ordered PbZr0.5Ti0.5O3 (I4mm)
functional: PBE+U
volume: 13.9 Å³ per atom

r-boron nitride, two-dimensional crystal, 2 layers
functional: r2SCAN+rVV10
mean electron effective mass: 0.48 electron masses

ordered Sb2Se1.5Te1.5 (Cm), two-dimensional crystal, 1 layer
functional: PBE+D3(BJ)
formation energy: -0.10 eV per atom

VTaC2 (P4/mmm)
functional: PBE
elastic constant C33: 666.5 GPa
elastic constant C44: 175.9 GPa
Poisson's ratio (Hill average): 0.225